Simulation summary

Compound, Space group, Theory, Remark, Result
SnRhSr2O6, No. 14, r2SCAN meta-GGA, -, avg. spin mag. moment per Rh (own + induced) 1 μB
HgLi2GeSe4, No. 121, r2SCAN+rVV10, -, basal-plane hole effective mass 0.93 m_0; hole effective mass along [001] 1.0 m_0
Na3BiO(OH)4·2H2O, No. 2, r2SCAN+rVV10, -, shear modulus G 15.7 GPa; modulus of elasticity 40.9 GPa; Poisson ratio 0.30; crystal density 3.66 g/cm3; bulk modulus (K) 32.6 GPa; universal elastic anisotropy index 4.0
Ga2Cu4Hf3, No. 12, r2SCAN meta-GGA, -, D(EF) 0.52 per eV per atom
CeSr2S4, No. 55, r2SCAN+rVV10, -, mean Sr Bader volume 19.1 Å^3; mean Ce Bader volume 18.6 Å^3; mean S Bader volume 32.4 Å^3
YAg3Pd4O12, Im-3, r2SCAN meta-GGA, -, mean Ag Bader volume 14.6 Å^3; mean Y Bader volume 12.2 Å^3; mean Pd Bader volume 11.3 Å^3; mean O Bader volume 10.4 Å^3
CuIrSr2C, No. 123, r2SCAN meta-GGA, -, D(EF) with spin-orbit interaction 0.35 per eV per atom
C8H11N3O4Zn, No. 2, r2SCAN+rVV10 shifted to the HSE06 gap, -, n∞ 1.68; electronic dielectric constant 2.82; index of refraction at 589 nm 1.71; Δn (long-wavelength limit) 0.252; Δn(589 nm) 0.276; Abbe number (νd) 29
Co2FeHf2, No. 71, r2SCAN meta-GGA, -, first-neighbor distance r(Fe–Co) 2.35 Å; first-neighbor distance r(Hf–Co) 2.65 Å
GdYbS3, Cmcm, r2SCAN shifted to the HSE06 gap, -, index of refraction along a at a wavelength of 589 nm 1.56; real part of the refractive index for E ∥ b at 589 nm 2.42; RI at 589 nm (along c) 1.56
Sc4SbAsTe2, No. 10, r2SCAN meta-GGA, -, 5p orbital population per Te atom (occupied states) 4.7; occupied Te 5p band center relative to the Fermi level -4.10 eV
IrKRb2F6, No. 12, r2SCAN meta-GGA, -, atomic volume 17.8 Å^3/atom
Y5Co2Au, I4/mcm, r2SCAN meta-GGA, -, logarithmic volume derivative of the magnetic moment 2.41; bulk modulus (K) 64.5 GPa
Ba3P, No. 63, r2SCAN+rVV10, -, crystal density 4.33 g/cm3
Ra2CaC6O6N6, R-3, HSE06 hybrid DFT, -, calculated Eg (direct) 6.11 eV; bandgap calculated with spin–orbit coupling (SOC) 6.06 eV; calculated minimum direct band gap with spin-orbit coupling 6.11 eV
Co2Ti2La, No. 139, r2SCAN meta-GGA, "metallic, and in good metals electrons carry most of the heat", Pugh's ratio B/G 5.09; vl 4.58 km s⁻¹; vt 1.81 km s⁻¹; average speed of sound 2.05 km s⁻¹; Debye characteristic temperature 234 K; minimum lattice thermal conductivity κ_min 0.67 W m-1 K-1
ZnIr4Ti5, No. 123, r2SCAN meta-GGA, elastically unstable, elastic constant C11 153 GPa; elastic constant C12 295 GPa; elastic constant C13 171 GPa; elastic constant C33 260 GPa; elastic constant C44 84.6 GPa; elastic constant C66 85.7 GPa
CuRh3Zr4, No. 47, r2SCAN meta-GGA, -, Fermi-level DOS projected onto Zr 4d orbitals (per eV per Zr atom) 0.84; Fermi-level DOS projected onto Rh 4d orbitals (per eV per Rh atom) 0.56; Fermi-level DOS projected onto Cu 3d orbitals (per eV per Cu atom) 0.099
VSb3(PO4)6, P1, r2SCAN+U, -, size of the spin moment per vanadium atom with spin-orbit interaction included 1.54 μB; net spin magnetisation including spin-orbit coupling 2.00 μB per formula unit
SrCuBi, P63/mmc, r2SCAN+rVV10, -, Pugh's ratio B/G 1.45; vl 3.58 km s⁻¹; vt 2.14 km s⁻¹; average speed of sound 2.37 km s⁻¹; Debye characteristic temperature 235 K; minimum lattice thermal conductivity κ_min 0.48 W m-1 K-1
ZnFeF5, P-1, r2SCAN+U, -, shear modulus G 27.8 GPa; modulus of elasticity 72.3 GPa; Poisson ratio 0.30; crystal density 4.09 g/cm3; bulk modulus (K) 53.2 GPa; universal elastic anisotropy index 3.2
Zn8MgLa3, No. 160, r2SCAN meta-GGA, -, incompressibility 61 GPa
β-VAgO3, No. 8, r2SCAN shifted to the HSE06 gap, -, direct-transition absorption onset at α = 1 × 10⁴ cm⁻¹ 2.98 eV; calculated onset energy in excess of the band gap Eg 0.13 eV; direct-transition absorption onset at α = 10 × 10⁴ cm⁻¹ 3.31 eV; direct-transition absorption coefficient α(589 nm) 0.00 per μm; ideal solar cell efficiency for a 0.5 μm thick absorber with direct absorption only 4.8 %
Al12Ir7La2, No. 174, r2SCAN meta-GGA, -, 3p orbital population per Al atom (occupied states) 2.1; occupied Al 3p band center relative to the Fermi level -4.07 eV
AlMn2CrC, No. 123, r2SCAN meta-GGA, -, 2p orbital population per C atom (occupied states) 3.5; occupied C 2p band center relative to the Fermi level -4.69 eV
perovskite ScHoO3, -, r2SCAN meta-GGA, -, electron effective mass along the b axis 1.9 m_0; conduction-band effective mass along a 3.3 m_0; me* along c 4.8 m_0
Sr3Si4, No. 136, r2SCAN meta-GGA, -, mean Sr Bader volume 21.0 Å^3; mean Si Bader volume 31.7 Å^3
SnRhNi, No. 129, r2SCAN meta-GGA, -, ratio of absorption cross-section to particle volume for a small sphere suspended in water at wavelengths of 400 to 700 nm 18 μm²/μm³; ratio of absorption cross-section to particle volume for a small sphere suspended in water at wavelengths of 700 to 1350 nm 6.1 μm²/μm³
ZnBa2Sb2, No. 36, r2SCAN+rVV10, -, first-neighbor distance r(Zn–Sb) 2.79 Å; first-neighbor distance r(Ba–Sb) 3.36 Å
Ti3WIr2, Cmmm, r2SCAN meta-GGA, -, elastic constant C11 363 GPa; elastic constant C12 172 GPa; elastic constant C13 173 GPa; elastic constant C22 374 GPa; elastic constant C23 167 GPa; elastic constant C33 344 GPa
InAg2Ca4, No. 194, r2SCAN meta-GGA, -, product of resistivity and electron mean free path along the least favourable axis 25.4 ×10⁻¹⁶ Ω m²
Eu2GeO5, No. 15, r2SCAN meta-GGA, -, atomic volume 14.9 Å^3/atom